Calculated properties

With r2SCAN+U, we obtain for Ti9V15O56 in R3 a crystallographic density Dx of 2.74 g/cc and an energy relative to the most stable decomposition products of 26 meV atom⁻¹.

Calculations on Tb4Ru7Si6 in Im-3m with r2SCAN (remark: 4f levels left out) yield a theoretical bandgap energy of 0.00 eV.

Calculations on Cs2MgGeTe2Se2 in P-42_1m with r2SCAN for the defects, against the other code's G0W0 band edges (remark: relaxed again to a volume 10% larger than its try's) yield an n-type pinning energy below the G0W0 conduction band minimum of 1.14 eV.

Calculations on an In31Bi29O(110) slab in Cm with r2SCAN+rVV10 yield a γ_surf of 0.52 J m-2.